Calculated properties

crystal	symmetry	method	mean atomic volume [Å^3/atom]
Sr3Re2FeO9	P6_3mc, no. 186	PBE+U	13